{"compound": "SnCu2Hf2SiAsP", "space_group": "I212121, no. 24", "method": "PBEsol+SOC", "remark": "doubtful: it includes the strain energy of another functional's geometry", "Hf2Cu2SnSiAs2–Hf2Cu2SnSiP2 mixing energy (P-4m2 endmembers as reference) [meV/atom]": 4.790}
{"compound": "Sn2Cu4Hf4Si2AsP3", "space_group": "Fmm2, no. 42", "method": "r²SCAN", "Hf2Cu2SnSiAs2–Hf2Cu2SnSiP2 mixing energy (P-4m2 endmembers as reference) [meV/atom]": 2.773}